DFT results

Ca4Au2Ge (R-3m) by hybrid DFT (HSE06) -> average DOS within approximately ±0.4 eV of the Fermi level 0.305 states/eV per atom
NbSe2 (P63/mmc, no. 194) by r2SCAN+rVV10+SOC -> average DOS within approximately ±0.4 eV of the Fermi level 0.608 states/eV per atom